First-principles data

r2SCAN on r2SCAN+rVV10 geometries gives a surface Zn atom (bonded to 3 O, and to Cl of the adsorbate; 1.5 Å below the adsorbate-free surface's top heavy atom) beside intact adsorbed SiH2Cl2 on hydroxylated wurtzite ZnO(0001), with 5.6 bridging OH per nm² (coverage 0.92 per nm²) (remark: the slab has an unscreened polarization field; at best metastable, as a reacted form is lower; a bond of the surface opens) a ground-state Bader charge of Zn of 1.24 e and a q$_{Bader}$(Zn) with the core hole (hole charge included) of 1.82 e.